amorphous GaZnO_x (Ga/Zn = 1/1), melt-quench model no. 8, without defects
functional: r2SCAN ΔSCF
remark: such values missed their lab check; a learned potential made the glass
change in the average O 1s − Ga 2p binding energy difference relative to crystalline β-Ga<sub>2</sub>O<sub>3</sub>: -0.22 eV
change in the mean O 1s − Zn 2p binding energy difference relative to crystalline ZnO: -0.20 eV

amorphous Ga2O3, defect-free, quenched sample 7
functional: r2SCAN ΔSCF
remark: such values missed their lab check; a learned potential made the glass
change in the average O 1s − Ga 2p binding energy difference relative to crystalline β-Ga<sub>2</sub>O<sub>3</sub>: -0.09 eV